| formula | symmetry | system | method | remark | result |
|---|---|---|---|---|---|
| Ta2NbP | - | (010) film, about 14 Å thick (on the ordered crystal's own axes), with V for the outermost Nb | r²SCAN | - | calculated band gap 0.00 eV |
| Sc2O2ClBr | #25 | isolated sheet, 2-layer-thick film | r2SCAN+D3(BJ)-ATM | doubtful | ionization potential 7.76 eV |
| Al2Se2S | P1 | - | PBE0-1/3 | doubtful: it includes the strain energy of another functional's geometry | alloy formation enthalpy from the Imm2 parent compounds Al2S3 and Al2Se3 4.866 meV atom⁻¹ |
| Al3BN2P2 | #156 | - | DFT-LDA | - | density of states within about 0.4 eV of the Fermi energy 0.072 states/eV per atom |